{"formula": "neutral Si–N hydrolysis of Si(NH2)F2-NH2 (Si3N4 cluster model) in water", "case": "neat H₂O, associative path, 3 added explicit H₂O", "xc": "r2SCAN-D4/SMD//B3LYP-D4", "remark": "this method missed its lab check", "Gibbs energy change ΔG for forming the prereaction complex from the separated reactants at 25 °C [kJ mol⁻¹]": 17.1, "Gibbs free energy of the first intermediate (adduct) relative to the separated reactants at 25 °C [kJ mol⁻¹]": 25.4, "ΔG of the second intermediate vs. separated reactants (adduct, 25 °C) [kJ mol⁻¹]": 26.2, "Gibbs energy ΔG at 25 °C of the third intermediate (an adduct) referenced to infinitely separated reactants [kJ mol⁻¹]": -38.0, "Gibbs free energy change at 25 °C on going from the separated reactants to transition state 4 (breaking of the Si-N bond) [kJ mol⁻¹]": -16.2, "ΔG(separated reactants → product complex) at 25 °C [kJ mol⁻¹]": -82.1}
{"formula": "Ge–Ge bond scission in the Ge model cluster Ge(GeH3)F2–GeH3 by F⁻(aq)", "case": "associative attack at 1 molar etchant, with 3 more water molecules included explicitly", "xc": "ωB97M-V/SMD//B3LYP-D4", "remark": "this method missed its lab check", "Gibbs energy change ΔG for forming the prereaction complex from the separated reactants at 25 °C [kJ mol⁻¹]": 29.7, "Gibbs free energy of the first intermediate (adduct) relative to the separated reactants at 25 °C [kJ mol⁻¹]": 11.4, "free energy of the second transition state (formation of the Ge–O bond) relative to the isolated reactants at 25 °C [kJ mol⁻¹]": 64.8, "ΔG of the second intermediate vs. separated reactants (adduct, 25 °C) [kJ mol⁻¹]": 60.4, "Gibbs energy of the third transition state relative to the separated reactants (Ge-Ge breaks, 25 °C) [kJ/mol]": 124.6, "Gibbs free energy of intermediate 3 (bond cleaved, new group on the central atom) relative to the separated reactants at 25 °C [kJ mol⁻¹]": 110.7}
{"formula": "the aqueous cleavage of the Sc-O bond of Sc(OH)2(H2O)-OSc(OH)2(H2O) (a cluster model of Sc2O3) by F⁻", "case": "3 further explicit waters, etchant at 1 mol/L, a path on which the metal first binds the new group", "xc": "LC-ωPBE-D3(BJ)/SMD//B3LYP-D4", "remark": "this method missed its lab check; includes the metal's uptake of water; the metal may hold too few waters; forms with a further bridge, which can be much lower, were left out", "Gibbs energy change ΔG for forming the prereaction complex from the separated reactants at 25 °C [kJ mol⁻¹]": -31.9, "relative Gibbs energy of TS1 (Sc-F formation, 25 °C, separated reactants taken as zero) [kJ mol⁻¹]": 4.8, "Gibbs free energy change from the separated reactants to the bond-intact intermediate bearing a new non-water ligand on the metal center at 25 °C [kJ mol⁻¹]": -68.1, "relative free energy of TS2 at 25 °C (Sc-O cleavage, separated reactants taken as zero) [kJ mol⁻¹]": -22.2, "ΔG(separated reactants → product complex) at 25 °C [kJ mol⁻¹]": -25.8}
{"formula": "the aqueous cleavage of the Si-Si bond of SiH(OH)-Si on an edge of a ten-atom cage cut from silicon and capped with H, as on a (100) face (a cluster model of silicon) by HF", "case": "3 further explicit waters, etchant at 1 mol/L, associative path", "xc": "r2SCAN-D4/SMD//B3LYP-D4", "remark": "this method missed its lab check", "Gibbs energy change ΔG for forming the prereaction complex from the separated reactants at 25 °C [kJ mol⁻¹]": 12.2, "Gibbs free energy of the first intermediate (adduct) relative to the separated reactants at 25 °C [kJ mol⁻¹]": 47.4, "Gibbs free energy of TS2 (Si–Si bond cleavage) relative to the separated reactants at 25 °C [kJ mol⁻¹]": 69.0, "second-intermediate free energy referenced to the free reactants (bond broken, entering group bonded to the centre, 25 °C) [kJ mol⁻¹]": 54.4, "free energy at 25 °C of the third activated complex (2 hydrogen transfers) with the separated reactants taken as zero [kJ mol⁻¹]": 45.1, "ΔG(separated reactants → product complex) at 25 °C [kJ mol⁻¹]": -62.4}